Calculations on a 2D sheet of ScBiSb2Se3Te3 [Pm] (layer number N = 1) with vdW-DF-C09 (remark: doubtful) yield an electron affinity of 4.7 eV.
With r2SCAN, we obtain for the (100) surface of IrSbTe [Pca21] (12.8 Å film) an ionization potential of 4.9 eV.
With PET-OMat-S+D3(BJ) (machine-learned potential), we obtain for InGaSSe [R3m] a lowest optical phonon at the zone centre (negative if imaginary) of 17.43 cm⁻¹.
Calculations on SrSnS3 [Pnma] with r2SCAN yield a computed widest gap near the Fermi level of 1.127 eV and a computed gap between filled and empty levels of 1.127 eV.